Computed values

HSE06 with spin-orbit coupling where it matters, at 300 K run on AgCu3In4Se8 (space group P1) finished: valence-band DOS effective mass md* from HSE06 = 0.93 m_e
HSE06 with spin-orbit coupling where it matters, at 300 K run on Cu2CdSnTe3S (space group Cm) finished: valence-band DOS effective mass md* from HSE06 = 0.46 m_e